DFT results

Formula  Space group  Method  Longitudinal speed of sound in a polycrystal [km/s]  Transverse speed of sound in a polycrystal [km/s]  Elastic Debye temperature [K]
PdTiZr  #63  PBEsol  5.194  2.553  328.4
Ga2AsPS6Se2  P1  PBEsol  3.407  2.026  233.2
Mg4SiGeO8  #156  PBEsol  7.549  4.271  641.1
Al2Ga2InN5  #8  PET-MAD-S 1.6 (machine-learned potential)  7.813  4.427  645.2